Cu1 K1 S4 Y2 (Cmcm) / r2SCAN+rVV10 / formation energy -1.95 eV per atom
La2MgSi2 (P4/mbm), (301) surface / r2SCAN / work function 3.08 eV
cubic Pb2ScTaO6(100) surface / r2SCAN (remark: from the mean of two faces 0.4 eV apart; about 1.0 eV more on a face of like energy; the crystal distorts in a learned potential) / semilocal electron affinity 2.60 eV / semilocal ionisation energy 5.67 eV
Ba1 Co1 Nd2 O5 (Immm) / r2SCAN / lowest optical vibration at Γ -83 cm⁻¹
LiNbO3-type ZnSnO3 (R3c) / derived from HSE06, and from the study of self-trapping (r2SCAN, with the carrier's self-interaction removed), with any spin-orbit correction / calculated band gap, with any spin-orbit shift, less the depth of the self-trapped hole's level 2.17 eV
Sr2FeTaO6 (P21/c), (001) surface / r2SCAN / surface energy 1.26 J/m²
Be1 Dy2 Ir2 (C2/c) / r2SCAN (remark: 4f moments left out) / net magnetic moment 0.00 μB per atom
Ir1 Zn1 Zr1(130) surface (Cmcm) / PET-MAD, on structures that it relaxed and DFT didn't (remark: on (130), with the saddle 0.17 eV below the gas) / barrier to splitting gaseous H2 by a learned potential, which relaxed the structures 0.00 eV
As1 Cu3 S1 Se3 (Cm) / HSE06 / formation energy -0.25 eV per atom
Ir2 Ni1 Ti1 (P4/mmm) / r2SCAN, quasi-harmonic to first order / mean linear thermal expansion at 300 K by r2SCAN 7.6 10⁻⁶/K / mean linear thermal expansion from 300 to 1000 K by r2SCAN 8.1 10⁻⁶/K / mean Grüneisen parameter at 300 K by r2SCAN 2.15 / thermal pressure coefficient at 300 K by r2SCAN 6.29 MPa/K
Bi1 N1 O4 (Aem2) / r2SCAN+rVV10 / bulk modulus 41 GPa
ordered RhIn0.5Ga0.5(110) surface (P4/mmm) / r2SCAN / surface energy 1.47 J/m²
Cs12 Hg11 Pb1 Sb12 Se36 (Cm) / HSE06 / calculated least direct gap 1.93 eV / calculated band gap with spin-orbit coupling 1.73 eV / density 5.47 g/cm³ / energy above competing phases 46 meV/atom
CaTi2O5 (Pmmn), Na on Ca's site / r2SCAN, against HSE06's band edges / defect's acceptor level, above the valence-band top 1.14 eV / defect's deepest level, from the nearer band edge 1.14 eV
C3 S2(001) surface (Cmce) / r2SCAN+rVV10 / surface energy 0.10 J/m²
Ge2 Ho2 Rh1 (C2/m) / r2SCAN / volume 20.2 Å³ per atom
D023 TiAl3 / r2SCAN / shear modulus 94 GPa / Young's modulus 223 GPa [measured: TiAl3 (D0_22, I4/mmm): Young's modulus = 215.7 GPa; TiAl3 (tI8, I4/mmm): shear modulus = 93 GPa (polycrystal, average of single-crystal constants)]
ErFeIr (Imma), neutral Fe vacancy / r2SCAN (remark: 4f moments left out) / change of the net moment by a vacancy -2.64 μB
smirnite (Bi2O2(TeO3)) / r2SCAN+rVV10 / density 7.97 g/cm³ / energy above competing phases -14 meV/atom / cohesive energy 4.06 eV/atom [measured: density = 7.78 g/cm³ (smirnite, specific gravity)]
La1 N1 O2 Ti1 (I2_12_12_1) / an optimally tuned hybrid (PBE-based, with a spin-orbit correction) / calculated excess of the least direct gap over the band gap, by the optimally tuned hybrid 0.04 eV
Ti1 W3(001) surface (Immm) / r2SCAN (remark: on the TiW side of (001), with the saddle 0.56 eV below the gas) / barrier to splitting gaseous H2O in r2SCAN 0.00 eV
Ag2 Be1 S4 Sn1(112) surface (I-42m) / r2SCAN (remark: may be polar) / surface energy 0.48 J/m²
Al28 Ca1 O42 (R-3), spin polarisation off / r2SCAN / formation energy -3.10 eV per atom
Al1 Cu1 Pt2 (P4/mmm), neutral missing Cu atom, Cu-rich conditions / r2SCAN / formation energy 1.19 eV